Computed values

Task: estimate the DFT-PBEsol result for diffusion of the Al vacancy along the Σ5 (210)[001] symmetric tilt grain boundary in CsCl-type RuAl (remark: not checked against measurements; not relaxed in its magnetic state).
Answer: segregation energy relative to the same defect in bulk RuAl (negative = favourable) -1.19 eV